Calculated properties

We ran DFT (PBEsol) on the (0 1 0) ZrNb2C3 surface (Immm) (6.8 Å film) and found that its density of electronic states g(E) within roughly 0.2 eV on either side of the Fermi level is 0.254 states/eV per atom.
When LaCrAs2 (R-3m) is calculated with MACE-MPA-0 (machine-learned potential), the lowest optical-branch frequency at the BZ center (negative for an imaginary mode) is 127.6 cm⁻¹.
We ran r2SCAN+SOC on LaIr2CoAl4 (R-3m) and found that its density of electronic states g(E) within roughly 0.4 eV on either side of the Fermi level is 0.404 states/eV per atom.
When CsIn3 (I-4m2) is calculated with PET-MAD-S 1.6 (machine-learned potential), the ΔEf is -0.28 eV atom⁻¹.
We ran SevenNet-0 (machine-learned potential) on Ti3Sn5O16 (C2) and found that its V/N is 11.7 A^3/atom.
When Ca substituting for Y in Sr3YRhO6 (R-3c) (1 in 4) is calculated with hybrid DFT (HSE06), the calculated largest Eg near the Fermi energy is 2.480 eV, the calculated E_LUMO − E_HOMO is 0.481 eV, the total magnetization of the cell is 1 μB and the maximum site-projected spin moment is 0.345 μB.
We ran TM on a neutral Nb-on-Ta antisite in TiTaNbRu3 (P4mm) (24-atom cell) and found that its density of electronic states g(E) within roughly 0.4 eV on either side of the Fermi level is 0.749 states/eV per atom.
We ran DFT (r2SCAN) on the (1 0 0) ordered In0.4Al0.6P0.4As0.6 surface (Imm2) (8.1 Å film) and found that its ionisation energy is 5.36 eV.
When substitutional chlorine on the sulfur site in CsHS (I4/m) (1 in 8) is calculated with hybrid DFT (HSE06), the calculated largest Eg near the Fermi energy is 3.043 eV and the calculated E_LUMO − E_HOMO is 0.000 eV.
We ran SevenNet-l3i5 (machine-learned potential) on TiRePd5Cu (Immm) and found that its V/N is 14.9 A^3/atom.
When substitutional aluminum on the gallium site (site 4 of 5) in ordered In0.375Ga0.625Se0.75S0.25 (Pm) (1 in 10) is calculated with r2SCAN+D3(BJ), the a is 6.626 Å, the b lattice parameter is 3.813 Å, the c lattice constant is 16.27 Å, the average distance from the dopant site to its 4 nearest neighbors is 2.420 Å and the relative change in volume per atom is 0.052 %.
When SrCo2Al9 (P6/mmm) is calculated with r2SCAN+rVV10, the density of electronic states g(E) within roughly 0.4 eV on either side of the Fermi level is 0.174 states/eV per atom.
When Ni2Cu2Al3 (R3m) is calculated with DFT (PBEsol), the lowest optical-branch frequency at the BZ center (negative for an imaginary mode) is 66.70 cm⁻¹.
We ran hybrid DFT (HSE06) on NaAg2AlF6 (R-3) and found that its calculated largest Eg near the Fermi energy is 4.456 eV and its calculated E_LUMO − E_HOMO is 4.456 eV.
When a 2D slab of LaH2I (R-3m) (1 layer) is calculated with HSEsol, the electron affinity (EA) is 3.54 eV.
We ran r2SCAN+D4 on a neutral missing tellurium atom in KBiSTe (R3m) (28-atom cell, from the pure elements) and found that its defect formation enthalpy ΔHf is 1.97 eV.
When a 2D slab of HfSeTe (C2/m) (1 layer) is calculated with DFT (r2SCAN), the calculated bandgap is 0.27 eV.
When the (0 0 1) Cs2PdH2 surface (Pnnm) (13.6 Å film) is calculated with HISS+SOC, the calculated bandgap is 2.37 eV.
When TaCu2Al (P4/mmm) is calculated with DFT (PBEsol), the V/N is 13.6 A^3/atom.
We ran DFT (r2SCAN) on the (110) surface of BaYIn2 (P4/mmm) (5.5 Å film) and found that its WF is 2.95 eV.
When the (100) surface of Hg3STe2 (I-4m2) (6.7 Å film) is calculated with DFT (r2SCAN), the ionisation energy is 5.17 eV.
When YScCu2Ga2 (P-3m1) is calculated with DFT (PBEsol), the ΔEf is -0.56 eV atom⁻¹.
When the (100) surface of Fe2Pt2Ni3 (C2/m) (8.1 Å film) is calculated with DFT (PBEsol), the WF is 4.66 eV.
When the (1 1 0) Mg3TiNi4 surface (P4/mmm) (6.3 Å film) is calculated with DFT (PBEsol), the surface formation energy is 1.54 J/m².